Formula	Theory	Result
YIr in contact with α-Ga2O3 (0001)	r2SCAN meta-GGA	interfacial energy per unit area (γ_int) -1.47 J/m²
trigonal hafnium diselenide (0001) grown on cubic ScPdSb (110)	r2SCAN+rVV10	ideal work of separation (W_sep) 0.72 J/m²; shortest nearest-neighbour distance across the interface 2.59 angstrom; interface dipole potential step ΔV 1.01 eV